Computed values

At the GGA-PBEsol level, the band of the scissor of GeH2 bonded to two Si (one mode per cell) at the reacting site before the step Cl* + H* → HCl(g) (with both atoms from the first of two neighbouring top atoms that aren't dimerised (SiH-Cl and GeH-H); each site atom also has an outer H) on otherwise H-terminated Si(001)-2×1 (lateral cell size 2.4 nm²) (remark: not checked against measurements; rough, from few k-points) shows an infrared intensity (per cell, summed over both in-plane directions) of 2.8 km/mol.
According to GGA-PBEsol, the band of the Si-O stretch of OH bonded to Si (mixed with the motion of the slab's own bonds; bend of OH bonded to Si; the higher in wavenumber of 2 such; one mode per cell) at the reacting site after the step O-H* + O-SiH3* → (O)2SiH2* + H2 (earlier: SiH3(NiPr2) binds at O-H and loses NiPr2 as HNiPr2) on amorphous SiO2 with a surface OH density of 4.1 nm⁻² (lateral cell size 1.5 nm²) (remark: not checked against measurements; one small patch, and a learned potential made the glass; the product may have lower forms) has an infrared intensity (per cell, field normal to the surface) of 1.2 km/mol.